{"formula": "Cd6NiPtAu4", "sg": "I4/mmm", "xc": "SCAN", "remark": "doubtful: it includes the strain energy of another functional's geometry", "enthalpy of mixing ΔH_mix from the P4/mmm end members Cd3PtAu2 and Cd3NiAu2 [meV/atom]": -5.675}